Computed values

According to EAM (force field), monoclinic Al6Ta in C2/m, No. 12 has a modulus of rigidity (Hill average) of 18.57 GPa, a Young's modulus E in the Hill approximation of 51.43 GPa, a VRH Poisson's ratio of 0.384, a longitudinal wave velocity of the polycrystalline aggregate of 4.503 km s⁻¹, a vt (polycrystal) of 1.952 km s⁻¹ and a Debye temperature from elastic constants of 256.9 K. At the HSE12s level, Mn2Ge in P63/mmc (no spin) shows a calculated band gap of 0.0 eV. At the PET-OMat-S (machine-learned potential) level, tetragonal Ni2Mo2W in I4mm, No. 107 shows a modulus of rigidity (Hill average) of 89.21 GPa, a Young's modulus E in the Hill approximation of 237.7 GPa, an elastic stiffness constant C11 of 336.2 GPa, an elastic stiffness constant C12 of 224.1 GPa, an elastic stiffness constant C13 of 146.2 GPa and an elastic stiffness constant C33 of 417.1 GPa. According to PBEsol, tetragonal Pt2LaSbAs in P4/nmm, No. 129 has a lowest zone-centre optic mode frequency (negative when imaginary) of -42.79 cm^-1. At the PBEsol level, rhombohedral Ta5TiGe3 in R3, No. 146 shows a V/N of 18 Å^3/atom. According to PBEsol, Mg2CuGaSe4 in Ama2 (remark: doubtful: the gap is so narrow that the bands may be crossed or inverted) has a calculated band gap of 0.1 eV. According to r2SCAN, tetragonal PdFeAs in P4/nmm, No. 129 has an E_f of -0.2 eV atom⁻¹. According to r2SCAN, trigonal AgRbSiBr6 in P312, No. 149 has an E_f of -1.0 eV atom⁻¹.